First-principles data

Within r²SCAN, La2ScNi3Ge4 (P-4m2, no. 115) is found to have a colour CIELAB (L*) of 73, a colour CIELAB (a*) of 1, a colour CIELAB (b*) of 0.00 and a colour CIELAB (C*) of 1. YZn2Al3 (C2/m, no. 12) was studied in r²SCAN, where its colour CIELAB (L*) equals 85, its colour CIELAB (a*) equals 0.00, its colour CIELAB (b*) equals -2 and its colour CIELAB (C*) equals 2. Within r²SCAN, VW3Mo2 (Cmmm, no. 65) is found to have a colour CIELAB (L*) of 80, a colour CIELAB (a*) of 1, a colour CIELAB (b*) of 1 and a colour CIELAB (C*) of 2. Sc2OsTl (P4/mmm, no. 123) was studied in r²SCAN, where its colour CIELAB (L*) equals 78, its colour CIELAB (a*) equals 1, its colour CIELAB (b*) equals 5 and its colour CIELAB (C*) equals 5.